First-principles data

The Pd<sub>Sn</sub> defect in alpha-stannous sulfide (substitution level 1/16) was studied in HSE06, where its calculated width of the largest electronic gap close to E<sub>F</sub> equals 0.738 eV and its calculated HOMO-LUMO energy gap ΔE<sub>HL</sub> equals 0.738 eV. In experiments on undoped SnS (Pnma), the band gap is 1.08 eV (300 K, optical absorption).

Within r2SCAN, the (11-20) face of hexagonal potassium iododichloride (KICl<sub>2</sub>) (P6<sub>3</sub>/mmc, hexagonal) (slab thickness = 7.5 Å) is found to have a calculated band gap E<sub>g</sub> of 2.39 eV.

Within r2SCAN, tetragonal Ir<sub>4</sub>CuGa<sub>3</sub> (I4/mmm, tetragonal) is found to have a lattice parameter along the a axis of 4.249 angstrom, a c-axis lattice parameter of 12.00 angstrom, a crystallographic density D<sub>x</sub> of 15.96 g/cm^3, a mean nearest-neighbor separation of 2.576 angstrom and a minimum atomic pair distance r<sub>min</sub> of 2.566 angstrom.

monoclinic Co<sub>2</sub>Pd<sub>3</sub>Mn<sub>4</sub> (C2/m, monoclinic) was studied in PBEsol, where its lattice parameter along the a axis equals 10.75 angstrom, its lattice parameter b equals 3.811 angstrom, its c-axis lattice parameter equals 5.933 angstrom, its crystallographic density D<sub>x</sub> equals 9.313 g/cm^3, its mean nearest-neighbor separation equals 2.460 angstrom and its conventional unit-cell parameter β equals 105.5 degrees.

the (110) fcc ruthenium monohydride surface (slab thickness = 5.6 Å) was studied in r²SCAN+SOC (remark: doubtful: it includes the strain energy of another functional's geometry), where its surface energy σ equals 2.34 J m-2.

Within HSE06, the (110) cubic RaPo surface (Fm-3m, cubic) (slab thickness = 12.9 Å) is found to have an EA of 2.59 eV.

Within PET-MAD-S 1.6 (machine-learned potential), triclinic MgZn<sub>3</sub>Cd<sub>6</sub>S<sub>2</sub>Te<sub>8</sub> (P1, triclinic) is found to have an enthalpy of formation of -0.68 eV atom⁻¹.

Within MS1, the I<sub>S</sub> defect (site 2 of 2) in 4H-stannic sulfide (P6<sub>3</sub>mc, hexagonal) (substitution level 1/16) (remark: doubtful: it includes the strain energy of another functional's geometry) is found to have a substitutional energy of 0.78 eV.

trigonal TaNbW<sub>2</sub>Se<sub>8</sub> (P3m1, trigonal) was studied in r²SCAN+rVV10, where its lattice parameter along the a axis equals 3.378 angstrom and its c-axis lattice parameter equals 26.06 angstrom.

A (001) film of TiPtAu (about 8 Å thick (on the ordered crystal's own axes)) was studied in r2SCAN, where its mean density of states in a window of roughly ±0.2 eV centred on E<sub>F</sub> equals 0.870 states/eV per atom.

Within SCAN, cubic MgCd<sub>3</sub>S<sub>4</sub> (P-43m, cubic) is found to have an atomic volume of 24.4 Å³ per atom.

Within optB88-vdW, the Zn<sub>Hg</sub> defect in tetragonal Pd<sub>5</sub>HgP (P4/mmm, tetragonal) (substitution level 1/4) (remark: doubtful: it includes the strain energy of another functional's geometry) is found to have a substitutional energy of -0.74 eV.

YBiO4 (C2/c) was studied in PBEsol, where its polycrystalline transverse sound velocity equals 2.769 km/s and its Debye temperature (elastic) equals 391.7 K.

Within N12-SX, the (100) surface of Zn2AlNO2 (Cmc21) (14.2 Å film) is found to have a calculated E<sub>g</sub> (direct) of 3.583 eV.

the (100) monoclinic CuNiO<sub>2</sub> surface (C2/m, monoclinic) (slab thickness = 12.1 Å) was studied in r2SCAN (remark: doubtful), where its mean nearest-neighbor separation equals 1.981 angstrom, its slab thickness between the outermost nuclei equals 10.16 angstrom and its minimum atomic pair distance r<sub>min</sub> equals 1.959 angstrom.

Within BEEF-vdW, the (100) orthorhombic CdZn<sub>4</sub>SeTe<sub>4</sub> surface (Imm2, orthorhombic) (slab thickness = 4.3 Å) is found to have an IP of 5.69 eV.